First-principles data

## triclinic MnMg₄N₄ (No. 2)
r2SCAN results
average QTAIM atomic volume of Mg: 5.2 Å^3
average QTAIM atomic volume of Mn: 9.2 Å^3
average QTAIM atomic volume of N: 18.1 Å^3

## MgVSiO5 (Cc)
r²SCAN+U results
average QTAIM atomic volume of Mg: 5.2 Å^3
average QTAIM atomic volume of V: 6.9 Å^3
average QTAIM atomic volume of Si: 2.8 Å^3
average QTAIM atomic volume of O: 13.6 Å^3

## orthorhombic GaAg₂Mg₅ (No. 55)
r2SCAN results
average QTAIM atomic volume of Mg: 7.3 Å^3
average QTAIM atomic volume of Ag: 39.4 Å^3
average QTAIM atomic volume of Ga: 37.7 Å^3

## tetragonal ZnMg₂BaSi (No. 107)
r2SCAN results
average QTAIM atomic volume of Ba: 28.1 Å^3
average QTAIM atomic volume of Mg: 9.5 Å^3
average QTAIM atomic volume of Zn: 36.3 Å^3
average QTAIM atomic volume of Si: 41.0 Å^3

## tetragonal PdRu₂Sc₃ (No. 123)
r2SCAN results
average QTAIM atomic volume of Sc: 10.3 Å^3
average QTAIM atomic volume of Ru: 23.2 Å^3
average QTAIM atomic volume of Pd: 23.3 Å^3

## trigonal Au₂SrBaAs₂ (No. 164)
r²SCAN+rVV10 results
average QTAIM atomic volume of Ba: 26.1 Å^3
average QTAIM atomic volume of Sr: 18.6 Å^3
average QTAIM atomic volume of Au: 27.4 Å^3
average QTAIM atomic volume of As: 27.1 Å^3

## CsAgUS3 (Cmcm)
r²SCAN+rVV10 results
average QTAIM atomic volume of Cs: 36.1 Å^3
average QTAIM atomic volume of Ag: 19.3 Å^3
average QTAIM atomic volume of U: 19.6 Å^3
average QTAIM atomic volume of S: 29.5 Å^3

## tetragonal FeK₄Se₄ (No. 137)
r²SCAN+rVV10 results
average QTAIM atomic volume of K: 22.7 Å^3
average QTAIM atomic volume of Fe: 12.2 Å^3
average QTAIM atomic volume of Se: 44.9 Å^3

## Mg4NiZn (I4/mcm)
r2SCAN results
average QTAIM atomic volume of Mg: 9.3 Å^3
average QTAIM atomic volume of Ni: 38.4 Å^3
average QTAIM atomic volume of Zn: 34.9 Å^3

## orthorhombic Co₆Ti₅Zr (No. 65)
r2SCAN results
average QTAIM atomic volume of Zr: 13.3 Å^3
average QTAIM atomic volume of Ti: 10.1 Å^3
average QTAIM atomic volume of Co: 17.1 Å^3

## monoclinic Ti₃La₂BaO₁₀ (No. 11)
r2SCAN results
average QTAIM atomic volume of Ba: 25.1 Å^3
average QTAIM atomic volume of La: 17.1 Å^3
average QTAIM atomic volume of Ti: 6.9 Å^3
average QTAIM atomic volume of O: 13.3 Å^3

## monoclinic Cr₃La₂Si₄ (No. 14)
r2SCAN results
average QTAIM atomic volume of La: 23.2 Å^3
average QTAIM atomic volume of Cr: 14.1 Å^3
average QTAIM atomic volume of Si: 23.5 Å^3